Calculated properties

Formula  Space group  Method  Maximum absolute local magnetic moment on Ce (atomic-sphere integration) [μ_B]
Ce2 Hf1 N4 Zr1  P2/m, #10  HSE06  0.89